Computed values

Crystal, Space group, Case, Method, Remark, Result
C₂₄H₁₅F₆O₈BiS₈, #2, -, optB86b-vdW, -, computed Eg^dir 0.466 eV
TiPt₃Au₂, #65, -, HISS+SOC, -, N(E) within ~0.2 eV of EF 0.352 states/eV per atom
Ag₄CuNiSn₂, #6, uniaxial [100] strain of +1%, LAK, -, N(E) within ~0.2 eV of EF 0.327 states/eV per atom
Ca₂Pd₆Ga, #12, uniaxial [100] strain of +2%, HSE06, -, N(E) within ~0.2 eV of EF 0.243 states/eV per atom; elastic strain energy 1.778 meV atom⁻¹; uniaxial stress σ (positive in tension) 1.577 GPa
FePdB₂, #74, -, PBEsol, -, volume per atom 8.9 Å3/atom
NiPtO4, P-3m1, -, rVV10, -, volume per atom 11.1 Å3/atom
MoAg, #166, -, PBEsol, -, volume per atom 15.8 Å3/atom
Ni₈AuCoSn₂, #156, -, PBEsol, -, volume per atom 12.4 Å3/atom
Sb2As2Se3Te3, R3m, -, r2SCAN+D3(BJ), -, volume per atom 27.5 Å3/atom
ScCuSSe, C2/m, -, r2SCAN, -, me* 0.96 m_0
LiLuNiPb, F-43m, +0.5% biaxial strain in the (001) plane, MS-B86bl, -, volume per atom 17.5 Å3/atom
AgMnI4, C2, -, HSE06, not the ground state, maximum local spin moment 4.262 Bohr magnetons
La₄ZnNi₃O₁₀, #2, -, r2SCAN, -, volume per atom 13.0 Å3/atom
MgCrCo₂B₄, #47, -, PBEsol, -, bulk modulus B0 192 GPa
TlCoCl₃, #194, moments alternating up-down-up-down, LDA, -, maximum local spin moment 2.153 Bohr magnetons; ΔE with respect to the parallel-spin start 91.45 meV per Co atom
Cu₄Zn₃, #71, at 7.5 GPa, HSE06, -, computed bandgap 0.00 eV
CsMg₂Zn₂As₃, #47, -, PBEsol, -, volume per atom 24.3 Å3/atom
CCl₃F₃Sn, #12, -, PET-MAD-S 1.6+D3(BJ) (machine-learned potential), -, volume per atom 23.2 Å3/atom
SrVF₆, #166, in the ferromagnetic phase, optB88-vdW, -, magnetization M 0.12 μ_B/atom
VF₃, -, two-dimensional (2D) nanosheet, r2SCAN, -, N(E) within ~0.2 eV of EF 0.488 states/eV per atom; spin polarization near the Fermi level 100 %
CaMgSb₂, #139, -, SG4, -, Hill shear modulus 30.45 GPa; isotropic Young's modulus in the Voigt–Reuss–Hill (VRH) scheme 73.51 GPa; elastic modulus C11 91.28 GPa; elastic modulus C12 38.32 GPa; elastic modulus C13 17.90 GPa; elastic modulus C33 60.33 GPa
Hf2CN4, P-3m1, +1% biaxial strain in the (0001) plane, PET-OMat-S+D3(BJ) (machine-learned potential), -, elastic strain energy 2.582 meV atom⁻¹; average in-plane stress (tensile positive) 3.322 GPa
YCd₂, #63, -, MACE-MPA-0 (machine-learned potential), -, formation energy per atom -0.27 eV per atom
ordered WSi₁.₅Ge₀.₅, #38, uniaxial [100] strain of +2.4%, r2SCAN, -, a 4.695 angstrom; unit-cell edge length b 4.573 angstrom; lattice parameter c 7.868 angstrom; mass per unit volume 10.31 g/cm³; avg. NN distance rNN 2.595 angstrom; shortest Ge nearest-neighbour distance 2.602 angstrom